Simulation summary

crystal	symmetry	method	result
BrCrF6K3	Pbam	r2SCAN+U	saturation magnetization 0.11 T
Sr2Pd3Zn2	C2/m	DFT-r2SCAN	real permittivity ε′ at 633 nm -4.1; ε″(633 nm) 9.3
NaNd2RuO6	P21/c	DFT-r2SCAN	mean Bader charge on sodium atoms 0.86 e; mean Bader charge on neodymium atoms 2.22 e; mean Bader charge on ruthenium atoms 2.10 e; mean Bader charge on oxygen atoms -1.23 e
HfK4Se4	P42/nmc	r2SCAN+rVV10 shifted to the HSE06 gap	refractive index in the long-wavelength limit 1.97; high-frequency relative permittivity 3.89; optical constant n at 589 nm 2.06; long-wavelength birefringence 0.014; birefringence (λ = 589 nm) 0.017; Abbe number Vd 14